the reaction Ni(CH3CH(CH3)NC(CH2)NCH(CH3)CH3)(iPr-amd)* → Ni(iPr-amd)* + CH3CH(CH3)NC(CH2)NCH(CH3)CH3* on Ni/Si-terminated NiSi(111) (iPr-amd: N,N'-diisopropylacetamidinate) was studied in rev-vdW-DF2 (remark: the barrier may be far too high, as the path may not begin at the reactant's lowest pose), where its Ni-N distance in the transition state (breaking bond) equals 2.56 Å, its magnitude of the transition state's imaginary frequency (rigid slab) equals 52 cm-1, its net Bader charge on the adsorbate in the transition state equals -2.08 e and its zero-point correction to the forward barrier equals -0.06 eV.